Calculated properties

1. PtNiMnSc (F4̄3m, cubic): LDA density of states within about 0.2 eV of the Fermi energy 0.749 states/eV per atom, average vF 4.002 10⁵ m/s, spin polarization ratio near the Fermi energy -25.17 %, maximum local spin moment 3.513 μB
2. Hf₂MgC (P6₃/mmc, hexagonal): optB88-vdW density of states within about 0.2 eV of the Fermi energy 0.667 states/eV per atom
3. ZnRu₂V (P4/mmm, tetragonal): vdW-DF-cx density of states within about 0.2 eV of the Fermi energy 0.688 states/eV per atom, average vF 3.510 10⁵ m/s
4. Ga₂Al₃CoNb₃ (P6̄2m, hexagonal), at the lattice parameters of Nb₃CoAl₃Si₂: HSE density of states within about 0.2 eV of the Fermi energy 0.327 states/eV per atom, spin polarization ratio near the Fermi energy -19.56 %, maximum local spin moment 1.297 μB
5. MgLa2InN (P4/mmm): PBEsol+SOC density of states within about 0.2 eV of the Fermi energy 0.379 states/eV per atom
6. GaNiSrBa (R3m, rhombohedral), at a pressure of 2 GPa: HSE density of states within about 0.2 eV of the Fermi energy 0.868 states/eV per atom, average vF 3.584 10⁵ m/s
7. Cu₆MoNb (P4/mmm, tetragonal), at the lattice parameters of NbMoAl₆: LDA density of states within about 0.2 eV of the Fermi energy 1.304 states/eV per atom, spin polarization ratio near the Fermi energy 10.33 %, maximum local spin moment 0.728 μB
8. Sn₂Ni₂ScLa (P3̄m1, trigonal): rev-vdW-DF2 density of states within about 0.2 eV of the Fermi energy 0.498 states/eV per atom